beta-Si$_{3}$N$_{4}$, substitutional Ir on the Si site, total spin moment of 1 μB in the -4 charge state and 0 μB in the -5 charge state by HSE (remark: an unsure charge correction) -> transition level above valence band (-4/-5) 5.48 eV, transition level below conduction band (-4/-5) 0.29 eV
the gas-phase reaction AlH2(Me-amd) → AlH + HMe-amd, HMe-amd: N,N'-dimethylacetamidine, Me-amd: N,N'-dimethylacetamidinate by ωB97M(2)//PBE0-D3(BJ) (remark: the same calculation in ωB97M-V missed its lab check on main-group barriers; the saddle lies below the separated products; a bond opens before this saddle, over an unknown barrier) -> activation enthalpy at 298 K (one step) 268.4 kJ/mol
monoclinic (P21/c) Hf0.5Zr0.5O2 with Ti on 6.25% of the cation sites, clamped to the polar phase's (111) plane at +1% biaxial strain, in its own lowest orientation, one quasi-random Hf15Zr15Ti2O64 cell by r2SCAN+rVV10 -> density 8.172 g/cm³, effective polar phonon frequency 335 cm-1
gas-phase addition reaction of MoO$_{2}$I$_{2}$ with H$_{2}$O giving MoO(OH)$_{2}$I$_{2}$ by transition-state theory with Eckart tunneling on ωB97M-V//ωB97X-D3(BJ) (remark: not checked against measurements; may be far slower at low pressure) -> log10 of the reaction probability per collision (100 °C, high-pressure limit) -15.1, log10 of the reaction probability per collision (200 °C, high-pressure limit) -13.0, log10 of the reaction probability per collision (300 °C, high-pressure limit) -11.6, log10 of the reaction probability per collision (400 °C, high-pressure limit) -10.5
surface reaction H$_{2}$(ads) + O(ads) → OH(ads) + H(ads) on Ru(0001) bearing 7.9 preadsorbed O per nm², supercell area of 1.02 nm² by optB88-vdW//rev-vdW-DF2 (remark: not checked against measurements) -> reaction energy (each species adsorbed separately) -0.16 eV
gas-phase dissociative electron attachment e⁻ + GeHMeCl → GeMeCl⁻ + H by CCSD(T)//ωB97X-D3(BJ) (remark: not checked against measurements) -> thermochemical threshold energy at 0 K 0.83 eV
the gas-phase ion-pair formation e⁻ + AlOF2 → AlF2⁺ + O⁻ + e⁻ by ωB97M-V//ωB97X-D3(BJ) (remark: not checked against measurements) -> thermochemical threshold energy at 0 K 11.74 eV
beta-Ga2O3 (C2/m), F on O's site next to N on O's site, charge 0, on the O site with 3 Ga at 1.84 to 1.94 Å and the O site with 4 Ga at 1.87 to 2.07 Å, atom: F with 3 Ga at 1.88 to 2.25 Å, part of the defect by r2SCAN ΔSCF (remark: such values missed their lab check, which had only other elements) -> core-level F 1s binding-energy shift (relative to F on O's site at charge +1) -0.71 eV, initial-state part of the F 1s shift (relative to F on O's site at charge +1) -0.72 eV, final-state (screening) part of the F 1s shift (relative to F on O's site at charge +1) 0.01 eV
adsorbed Cu monomer on a pseudomorphic Ti double layer on Ta(110) by transition-state theory on r2SCAN+rVV10 with PBEsol's prefactor (remark: not checked against measurements; the added element's arrangement is assumed) -> rate per path of hopping in the easiest direction (25 °C) 9.9e+09 s⁻¹, rate per path of hopping in the easiest direction (100 °C) 2.8e+10 s⁻¹
elementary step CH$_{2}$* + * → CH* + H* on Al$_{3}$Ti(110) with Al termination by optB88-vdW//rev-vdW-DF2 (remark: not checked against measurements) -> reaction energy (each species adsorbed separately) 0.27 eV
gaseous Co(CO)2(NO)(OH2), name: aquadicarbonyl(nitrosyl)cobalt by ωB97X-D3(BJ) -> zero-point energy 1.299 eV
solution-phase oxidation by ClO⁻ of the Si–Si linkage in SiH$_{2}$(SiH$_{3}$)–SiH$_{3}$ (a cluster mimicking silicon, with water as solvent), 1 M etchant, +3 explicit H2O, multi-step oxidation by r2SCAN-D4/SMD//B3LYP-D4 (remark: this method missed its lab check; the change with temperature is unreliable) -> log10 of the Eyring rate per bond in s⁻¹ (80 °C, 1 mol/L of etchant) 3.6
the aqueous cleavage of the Si-N bond of Si(OSiH3)2(OH)-NHSiH3 (a cluster model of silicon oxynitride) by OH⁻, 3 further explicit waters, etchant at 1 mol/L, associative path by PBE0-D3(BJ)/SMD//B3LYP-D4 (remark: this method missed its lab check; in ωB97M-V/SMD it lies below a neighboring minimum, so is no barrier from that side) -> Gibbs energy of the third transition state relative to the separated reactants (Si-N breaks and H transfer, 25 °C) 27.8 kJ/mol
otherwise uncovered (10-10) GaN at a lateral lattice strain of +3.0%, reaction NH3(g) + CH3* → NH2* + CH4(g) (exchange with a surface group; the molecule's H atom bonds to the surface group's C atom, and the rest of the molecule stays on the surface) at a surface Ga atom, with an H-terminated N neighbour, 1.40 nm² supercell by HSE06-D3(BJ)//r2SCAN+rVV10 (remark: not checked against measurements) -> activation barrier (from the adsorbed state) 1.67 eV, transition-state energy (relative to the separated reactants) 0.09 eV, reverse barrier (from the adsorbed products) 0.29 eV, overall barrier (largest rise from any state to a later one, desorption included) 1.74 eV
the gas-phase dissociative ionization e⁻ + IrBr → Ir + Br⁺ + 2 e⁻ by B2GP-PLYP-D3(BJ)//ωB97X-D3(BJ) (remark: not checked against measurements; includes a large, rough spin-orbit shift) -> thermochemical threshold energy at 0 K 14.69 eV
Mn at the Σ3 (111)[1-10] symmetric tilt grain boundary (coherent twin) in fcc Cu, substituting for Cu, 6.02 solute atoms per nm² by PBEsol + Landauer transport (remark: the same calculation in r2SCAN missed its lab check on pure metals' clean boundaries; the solute hardly binds there; the solute's site lies off the boundary plane; what a magnetic solute adds depends strongly on the functional; may not be converged) -> specific resistance added to the clean boundary's 0.268 fΩ m², specific resistance 0.295 fΩ m², mean electron reflection probability 24.7 %, Landauer conductance per area 0.8386 ×10¹⁵ S/m²